Calculated properties

An O atom (bonded to 3 In; to 4 In without the defect; 2.96 Å from the defect) at an O vacancy (charge 0; the missing O was bonded to 1 In and 3 Zn; nearest metals In at 1.2 Å, Zn at 2.0 Å, Zn at 2.4 Å, Zn at 2.8 Å and Zn at 3.3 Å) in a-In–Ga–Zn–O with cation ratio In:Ga:Zn = 3:1:1 was studied in r²SCAN (remark: such values missed their lab check; a learned potential made the glass), where its C_Q(¹⁷O) equals -3.00 MHz and its quadrupole asymmetry parameter η equals 0.71.

the reaction Ti(C6H6)2(g) + 3 [Al(CH3)2Cl]2(g) + 9/2 H2(g) → Al3Ti(s) + 3 Al(CH3)Cl2(g) + 2 C6H6(g) + 9 CH4(g) was studied in ωB97M(2) with measured sublimation enthalpies and rev-vdW-DF2's formation energy of the solid (remark: the same calculation in ωB97M-V missed its lab check), where its ΔHr at 298 K equals -2.33 eV.